| Crystal | Space group | Theory | Electrons per atom (filled shells, W 5d) | Band centre from the valence band top (filled shells, W 5d) [eV] | Electrons per atom (filled shells, O 2p) | Band centre from the valence band top (filled shells, O 2p) [eV] | Electrons per atom (filled shells, F 2p) | Band centre from the valence band top (filled shells, F 2p) [eV] |
|---|---|---|---|---|---|---|---|---|
| W$_{2}$OF$_{8}$ | P2/c | r²SCAN+U+rVV10 | 3.0 | -5.39 | 4.7 | -4.73 | 5.5 | -5.14 |